Simulation summary

Compound, Space group, System, Theory, Calculated lowest direct band-gap energy E_dir [eV]
Zn4SSe3, R3m, "(11-20) surface, 3.9 Å film", DFT-r2SCAN, 3.022
(11-20)-oriented Al5P2As3 surface, "R3m, No. 160", t_film = 8.0 Å, PBE+D4, 1.481
AgReO4, I41/a, "(001) surface, 5.8 Å film", DFT-PBE, 2.375
CdPSe3, R-3, -, PBE0@PBE, 2.892